Simulation summary

hexagonal FrCmO<sub>2</sub> (space group P6<sub>3</sub>/mmc) by r2SCAN -> splitting between the top valence band and the next same-spin band 0.00 eV
LaPuN2I (space group P21/m) by r2SCAN -> splitting between the top valence band and the next same-spin band 0.04 eV